First-principles data

| Formula | System | Theory | Remark | Ferroelectric switching energy barrier [meV per formula unit] |
|---|---|---|---|---|
| Mg and W co-doped wurtzite AlN (12.5% and 4.17% of cation sites, respectively) | zero stress, single Al40Mg6W2N48 SQS, lowest-energy unconstrained switching path found, 48 f.u. reversed | HSE06 on r2SCAN+rVV10 geometries | not checked against measurements | 70.4 |
| wurtzite Zn0.67Mg0.33O with Se on 8.33% of the anion sites | stress-free, one quasi-random Zn32Mg16O44Se4 cell, lowest unconstrained path found for polarization reversal in 48 formula units | PBEsol | not checked against measurements | 47.1 |